DFT results

r²SCAN+U predicts that orthorhombic CuMg2O3 in Immm, No. 71 has a mean Bader basin volume (Cu) of 8.8 Å³, a mean Bader basin volume (Mg) of 4.4 Å³ and a mean Bader basin volume (O) of 12.8 Å³.
r2SCAN meta-GGA predicts that rhombohedral Co2NiPdTe6 in R3, No. 146 has a mean Bader basin volume (Ni) of 12.8 Å³, a mean Bader basin volume (Co) of 12.6 Å³, a mean Bader basin volume (Pd) of 18.2 Å³ and a mean Bader basin volume (Te) of 27.5 Å³.
r²SCAN+rVV10 predicts that VF5 in P212121 has a mean Bader basin volume (V) of 5.9 Å³ and a mean Bader basin volume (F) of 13.8 Å³.
r2SCAN meta-GGA predicts that orthorhombic Ge3IrV12 in Pmmm, No. 47 has a mean Bader basin volume (V) of 11.3 Å³, a mean Bader basin volume (Ir) of 22.1 Å³ and a mean Bader basin volume (Ge) of 18.3 Å³.
r2SCAN meta-GGA predicts that tetragonal CoCu3Ga4Y2 in P-4m2, No. 115 has a mean Bader basin volume (Y) of 15.8 Å³, a mean Bader basin volume (Co) of 15.7 Å³, a mean Bader basin volume (Cu) of 16.6 Å³ and a mean Bader basin volume (Ga) of 17.5 Å³.
r2SCAN meta-GGA predicts that TiPd2Cu in P4/mmm has a mean Bader basin volume (Ti) of 9.5 Å³, a mean Bader basin volume (Pd) of 17.9 Å³ and a mean Bader basin volume (Cu) of 12.1 Å³.
r²SCAN+rVV10 gives triclinic C9H11NOS in P-1, No. 2 a mean Bader basin volume (C) of 8.8 Å³, a mean Bader basin volume (H) of 6.4 Å³, a mean Bader basin volume (O) of 18.0 Å³, a mean Bader basin volume (N) of 22.5 Å³ and a mean Bader basin volume (S) of 23.2 Å³.
r2SCAN meta-GGA predicts that monoclinic Ca2Co3Ge5 in C2/c, No. 15 has a mean Bader basin volume (Ca) of 12.7 Å³, a mean Bader basin volume (Co) of 14.5 Å³ and a mean Bader basin volume (Ge) of 18.9 Å³.
r²SCAN+rVV10 predicts that triclinic C24H30N4NiO2 in P-1, No. 2 has a mean Bader basin volume (N) of 9.7 Å³, a mean Bader basin volume (H) of 6.8 Å³, a mean Bader basin volume (Ni) of 13.0 Å³, a mean Bader basin volume (C) of 10.4 Å³ and a mean Bader basin volume (O) of 13.8 Å³.
r²SCAN+rVV10 gives monoclinic Cs2Hg2I4Br2·H2O in Pc, No. 7 a mean Bader basin volume (Cs) of 38.5 Å³, a mean Bader basin volume (Hg) of 26.0 Å³, a mean Bader basin volume (O) of 21.8 Å³, a mean Bader basin volume (H) of 2.9 Å³, a mean Bader basin volume (I) of 49.2 Å³ and a mean Bader basin volume (Br) of 36.2 Å³.
r²SCAN+rVV10 gives monoclinic AgBr5Cs6 in C2/m, No. 12 a mean Bader basin volume (Cs) of 41.7 Å³, a mean Bader basin volume (Ag) of 54.5 Å³ and a mean Bader basin volume (Br) of 49.0 Å³.
r2SCAN meta-GGA gives orthorhombic Au5Ge3La2 in Ibam, No. 72 a mean Bader basin volume (La) of 22.4 Å³, a mean Bader basin volume (Au) of 23.1 Å³ and a mean Bader basin volume (Ge) of 17.5 Å³.
r2SCAN meta-GGA predicts that hexagonal La2O9Si3 in P63/m, No. 176 has a mean Bader basin volume (La) of 19.6 Å³, a mean Bader basin volume (Si) of 2.8 Å³ and a mean Bader basin volume (O) of 16.8 Å³.
r²SCAN+U+rVV10 predicts that monoclinic Cl5CuMnTl in C2/c, No. 15 has a mean Bader basin volume (Tl) of 30.0 Å³, a mean Bader basin volume (Cu) of 13.7 Å³, a mean Bader basin volume (Mn) of 11.1 Å³ and a mean Bader basin volume (Cl) of 28.9 Å³.
r²SCAN+rVV10 gives rhombohedral AcRbS2 in R-3m, No. 166 a mean Bader basin volume (Rb) of 29.1 Å³, a mean Bader basin volume (Ac) of 25.4 Å³ and a mean Bader basin volume (S) of 37.7 Å³.
r²SCAN+rVV10 gives monoclinic Bi2CrSe6Tl3 in C2/m, No. 12 a mean Bader basin volume (Tl) of 30.0 Å³, a mean Bader basin volume (Bi) of 23.7 Å³, a mean Bader basin volume (Cr) of 11.3 Å³ and a mean Bader basin volume (Se) of 29.9 Å³.
r2SCAN meta-GGA predicts that La3TaO7 in Cmmm has a mean Bader basin volume (La) of 18.8 Å³, a mean Bader basin volume (Ta) of 9.0 Å³ and a mean Bader basin volume (O) of 14.8 Å³.
r2SCAN meta-GGA gives cubic IrScTiZn in F-43m, No. 216 a mean Bader basin volume (Sc) of 9.9 Å³, a mean Bader basin volume (Ti) of 10.6 Å³, a mean Bader basin volume (Ir) of 27.7 Å³ and a mean Bader basin volume (Zn) of 16.5 Å³.
r²SCAN+rVV10 gives monoclinic AgGeSe3Tl in P21/m, No. 11 a mean Bader basin volume (Tl) of 30.3 Å³, a mean Bader basin volume (Ag) of 19.7 Å³, a mean Bader basin volume (Ge) of 15.2 Å³ and a mean Bader basin volume (Se) of 31.2 Å³.
r2SCAN meta-GGA gives orthorhombic Ca3Mg4Pt4 in Immm, No. 71 a mean Bader basin volume (Ca) of 14.0 Å³, a mean Bader basin volume (Mg) of 7.0 Å³ and a mean Bader basin volume (Pt) of 40.6 Å³.
r²SCAN+rVV10 gives triclinic OSe3Te in P1, No. 1 a mean Bader basin volume (Te) of 24.3 Å³, a mean Bader basin volume (Se) of 31.6 Å³ and a mean Bader basin volume (O) of 15.3 Å³.
r²SCAN+rVV10 gives K3TlBi2Se6 in C2/m a mean Bader basin volume (K) of 21.6 Å³, a mean Bader basin volume (Tl) of 21.8 Å³, a mean Bader basin volume (Bi) of 23.9 Å³ and a mean Bader basin volume (Se) of 36.6 Å³.
r²SCAN+rVV10 predicts that trigonal I8In2LiRb in P-3, No. 147 has a mean Bader basin volume (Rb) of 35.0 Å³, a mean Bader basin volume (Li) of 4.1 Å³, a mean Bader basin volume (In) of 21.7 Å³ and a mean Bader basin volume (I) of 51.0 Å³.
r2SCAN meta-GGA predicts that tetragonal Zn2Zr3 in P42/mnm, No. 136 has a mean Bader basin volume (Zr) of 19.0 Å³ and a mean Bader basin volume (Zn) of 20.5 Å³.
r²SCAN+U gives monoclinic CrO6WZn2 in P21/c, No. 14 a mean Bader basin volume (Zn) of 9.1 Å³, a mean Bader basin volume (Cr) of 7.8 Å³, a mean Bader basin volume (W) of 9.5 Å³ and a mean Bader basin volume (O) of 11.0 Å³.
r2SCAN meta-GGA gives monoclinic AuZn11Zr in C2/m, No. 12 a mean Bader basin volume (Zr) of 16.7 Å³, a mean Bader basin volume (Au) of 20.7 Å³ and a mean Bader basin volume (Zn) of 14.3 Å³.
r²SCAN+rVV10 gives monoclinic La4PPtS2 in P2/m, No. 10 a mean Bader basin volume (La) of 22.3 Å³, a mean Bader basin volume (Pt) of 33.5 Å³, a mean Bader basin volume (P) of 31.5 Å³ and a mean Bader basin volume (S) of 28.9 Å³.
r²SCAN+U predicts that trigonal F6FeTl in P-31c, No. 163 has a mean Bader basin volume (Tl) of 14.8 Å³, a mean Bader basin volume (Fe) of 7.2 Å³ and a mean Bader basin volume (F) of 14.6 Å³.
r²SCAN+rVV10 gives C38H30Ge2O2Pt in P-1 a mean Bader basin volume (Pt) of 27.9 Å³, a mean Bader basin volume (Ge) of 13.9 Å³, a mean Bader basin volume (H) of 6.8 Å³, a mean Bader basin volume (C) of 11.8 Å³ and a mean Bader basin volume (O) of 19.5 Å³.
r2SCAN meta-GGA predicts that cubic CoCrTaTi in F-43m, No. 216 has a mean Bader basin volume (Ti) of 9.8 Å³, a mean Bader basin volume (Ta) of 16.0 Å³, a mean Bader basin volume (Cr) of 14.1 Å³ and a mean Bader basin volume (Co) of 15.4 Å³.
r2SCAN meta-GGA gives cubic CuFePtRh in F-43m, No. 216 a mean Bader basin volume (Fe) of 9.7 Å³, a mean Bader basin volume (Rh) of 15.4 Å³, a mean Bader basin volume (Pt) of 18.0 Å³ and a mean Bader basin volume (Cu) of 10.2 Å³.
r2SCAN meta-GGA gives tetragonal AgF2 in I4/mcm, No. 140 a mean Bader basin volume (Ag) of 15.4 Å³ and a mean Bader basin volume (F) of 12.9 Å³.